We ran rVV10 on Hf2SnS3Se3 (R3) and found that its lowest zone-center optical phonon frequency (negative if imaginary) is 47.47 1/cm.
When Ag4YZr (Cmmm) is calculated with PET-OMat-S (machine-learned potential), the lowest zone-center optical phonon frequency (negative if imaginary) is 29.64 1/cm.
When Co4Ti3Zn (R-3m) is calculated with r2SCAN meta-GGA, the lowest zone-center optical phonon frequency (negative if imaginary) is 150.2 1/cm.
We ran HSE06 hybrid DFT on Ag2CdS4Zr (I-42m) (-1% biaxial strain in the (100) plane) and found that its lowest zone-center optical phonon frequency (negative if imaginary) is 40.39 1/cm.
When antiperovskite Mn3NPt (Pm-3m) is calculated with HSE06 hybrid DFT (remark: not the ground state), the lowest zone-center optical phonon frequency (negative if imaginary) is 115.4 1/cm.
When Al2GaN6Y3 (P3m1) is calculated with DFT (PBEsol), the lowest zone-center optical phonon frequency (negative if imaginary) is 40.88 1/cm, the orientationally averaged electronic relative permittivity ε_r,∞ is 6.426, the static refractive index n(0) averaged over directions is 2.535 and the extraordinary minus ordinary refractive index is -0.125.
We ran SevenNet-0 (machine-learned potential) on CdSSe2Sn3Te (Amm2) (on the lattice of CdZn3TeSSe2) and found that its lowest zone-center optical phonon frequency (negative if imaginary) is -75.80 1/cm.
When ScInY2N4 (C2/m) is calculated with HISS, the lowest zone-center optical phonon frequency (negative if imaginary) is 115.8 1/cm.